DFT results

[scalar-relativistic r2SCAN] isolated neutral Ca–Sb atom pair, lowest electronic state found, classical scattering by the repulsive part of the potential, Sb striking Ca at rest, by laboratory energy (remark: not checked against measurements): nuclear stopping cross section at 404 eV = 724 eV Å², nuclear stopping cross section at 1211 eV = 1280 eV Å², nuclear stopping cross section at 4038 eV = 2160 eV Å², nuclear stopping cross section at 12114 eV = 3230 eV Å²
[r2SCAN+rVV10//rev-vdW-DF2] reaction 4 Al(CH3)3(g) + RhCl3(g) → RhAl(s) + 3 Al(CH3)2Cl(g) + 6 CH3(g) (remark: this method missed its lab check, putting depositions too far uphill): electronic reaction energy ΔEr = 1.11 eV, ΔG at 200 °C with each gas at 1 bar = -1.75 eV, ΔG at 300 °C with each gas at 1 bar = -2.25 eV, ΔG at 400 °C with each gas at 1 bar = -2.74 eV
[HSE] Σ75 (7-51)[11-2] symmetric tilt grain boundary in diamond-cubic Ge (remark: from thin grains and few k-points, so it can be tenths of an eV off): calculated energy gap = 0.67 eV, highest occupied state energy referenced to the bulk valence-band maximum = -0.11 eV, lowest unoccupied state energy referenced to the bulk conduction-band minimum = -0.15 eV
[HSE06 on r2SCAN geometries] a-InGaO (In:Ga = 1:1), In atom (neighbours O at 2.05, 2.11, 2.24 and 2.26 Å; nearest metal Ga at 2.93 Å; 1.87 Å from the defect) with the most spin in its sphere at an O vacancy (charge +1; the missing O was bonded to 3 In and 1 Ga; nearest metals In at 1.9 Å, In at 2.1 Å, Ga at 2.4 Å, In at 2.6 Å and In at 3.8 Å) (remark: a learned potential made the glass; this form is never the stable one in HSE06): s-projected atomic spin population (PAW sphere) = 0.118 electrons, l = 1 projected spin population in the atom's PAW augmentation sphere = 0.088 electrons, d-orbital spin population in the atom's PAW sphere = 0.005 electrons